Calculated properties

formula  symmetry  case  theory  remark  ΔEf [eV]
Au3In4Sn2  I-4m2, no. 119  neutral V_Au (next to 4 In and 4 Sn), 45-atom cell, from the pure elements  r²SCAN  doubtful  0.96